Formula & Symmetry & System & Functional & Phonon frequency at which cumulative κ_lat reaches 50% of the total [1/cm] & Phonon frequency at which cumulative κ_lat reaches 90% of the total [1/cm] \\
\hline
DyVO4 & I41/amd & at 300 K & DFT-r2SCAN & 65 & 167 \\
Ag3(AsO4)2 & P21/c, No. 14 & at 300 K & DFT-r2SCAN & 39 & 148 \\